Simulation summary

r2SCAN+D3(BJ) predicts that SnTiPtSe6 (P-31c) has a volume of 23.9 Å³/atom.

r2SCAN+D3(BJ) gives WSSe (P3m1) (-0.75% biaxial strain in the (0001) plane) a volume of 19.0 Å³/atom.

MS1 predicts that MgTi4Co5 intermetallic (P4/mmm) (remark: doubtful) has a net moment of 0.37 μB/atom.

GGA-PBEsol predicts that CdGa4P4S (R3m) (biaxially strained by +1.5% in the (10-10) plane) has a volume of 21.3 Å³/atom.

SOGGA gives LiCuSnTe3 (lithium copper tin telluride) (P2_1/m) an energy of formation of -0.30 eV/atom.

Experiment gives WB (I41/amd) a formation enthalpy of -66.1 kJ/mol (tetragonal, 298 K). BEEF-vdW gives tetragonal tungsten monoboride (remark: doubtful: it includes the strain energy of another functional's geometry) an energy of formation of -0.37 eV/atom.

DSH predicts that Sn3AsO4F3 (R3) has a calculated smallest direct gap of 5.946 eV.

DFT-LDA gives ordered Hf0.75Ti0.25O2 (P-4m2) a calculated smallest direct gap of 2.285 eV.

DFT-LDA gives Cu2CdSnSeTe3 (Ama2) (remark: doubtful: it includes the strain energy of another functional's geometry) an energy of formation of -0.17 eV/atom.

HSE06+D3 predicts that tetrafluoromethane (CF4) (C2/c) (8 GPa) has a volume of 9.5 Å³/atom.

r²SCAN predicts that Sr2PbSb2 (strontium lead antimonide) (Cmc2_1) (remark: without LO-TO splitting) has a top optical phonon of 144 cm-1.

PET-MAD-S 1.6 (machine-learned potential) predicts that In4GeSb2Se (I-42m) has a volume of 32.2 Å³/atom.

DFT-LDA gives D019 WIr3 (+2.25% shear deformation between [11-20] and [1-100]) a density of states within about 0.2 eV of the Fermi level of 0.545 states/eV per atom.

HSE gives TaPt3 intermetallic (I4/mmm) an energy of formation of -0.84 eV/atom.

mBEEF predicts that Ca2N2Br (C2/c) (using the Ca2N2I cell parameters) has a density of states within about 0.2 eV of the Fermi level of 0.350 states/eV per atom.

GGA-PBEsol gives YPt3Ge (P4mm) a density of states within about 0.2 eV of the Fermi level of 0.401 states/eV per atom, a shear modulus (Hill average) of 53.05 GPa, a Young's modulus (Hill average) of 140.9 GPa, an elastic constant C11 of 217.3 GPa, an elastic constant C12 of 106.4 GPa and an elastic constant C13 of 94.00 GPa.

vdW-DF2 gives TiWGe (titanium tungsten germanide) (P4/nmm) a density of states within about 0.2 eV of the Fermi level of 0.754 states/eV per atom.

CHGNet 0.3.0 (machine-learned potential) predicts that Fe3CoMn2 intermetallic (C2/m) (biaxially strained by -1.6% in the (001) plane) has a volume of 10.4 Å³/atom.

r2SCAN+rVV10 predicts that Ti2NbAl5 intermetallic (I4/mmm) (+6.75% shear deformation between [100] and [001]) has a calculated band gap of 0.00 eV.

DFT-LDA predicts that TaF3Cl (Pm-3m) has a volume of 12.7 Å³/atom.

GGA-PBEsol gives Ni6ZnSn intermetallic (P-6m2) an energy of formation of -0.16 eV/atom.

RPA@r2SCAN gives CaHfPb2O6 (calcium hafnium lead oxide) (F-43m) an energy of formation of -2.20 eV/atom.

r²SCAN gives Hg3WN4 (mercury tungsten nitride) (I-42m) (under uniaxial strain of -1% in the [001] direction) a lattice constant a of 5.114 Å, a lattice constant c of 9.882 Å, a density of 10.82 g/cm³, a mean distance to the nearest neighbour of 2.042 Å, a shortest distance from N to its first shell of neighbours of 1.881 Å and a mean transverse strain of 0.401 %.

PET-OMAD-S (machine-learned potential) gives ordered AlP0.375Sb0.625 (P3m1) a bulk modulus of 60 GPa.

r²SCAN predicts that KHgCl3 (potassium mercury chloride) (Pm-3m) has a volume of 29.2 Å³/atom.

PET-OMat-S (machine-learned potential) gives In3Ga4AlAs8 (indium gallium aluminum arsenide) (Pm) (+2% biaxial (010) strain at constant perpendicular cell length) an energy relative to the unstrained cell of 8.241 meV/atom and a mean in-plane stress, positive in tension of 2.428 GPa.

r²SCAN predicts that Co2Pd5Cu intermetallic (I4/mmm) has a volume of 13.9 Å³/atom.

GGA-PBEsol gives Ni2AuAl intermetallic (P4/mmm) a lowest optical phonon at the zone centre (negative if imaginary) of 134.8 cm⁻¹.

MACE-MPA-0 (machine-learned potential) predicts that MgCd4Zn3S8 (magnesium cadmium zinc sulfide) (P3m1) has an elastic constant C44 of 15.39 GPa, a Poisson's ratio (Hill average) of 0.345, a longitudinal speed of sound in a polycrystal of 4.481 km/s, a transverse speed of sound in a polycrystal of 2.179 km/s and an elastic Debye temperature of 254.3 K.

HSE predicts that WNi7 intermetallic (P-6m2) (remark: doubtful: a missing or small moment may come from starting with too little spin, or none; without LO-TO splitting) has a top optical phonon of 300 cm-1.

DFT-LDA predicts that Co2Pt2NiAl intermetallic (C2/m) (all spins aligned parallel) has a net moment of 0.56 μB/atom.

HSE predicts that In4Ga3P3As4 (R3m) (4.5 GPa) has a volume of 23.5 Å³/atom.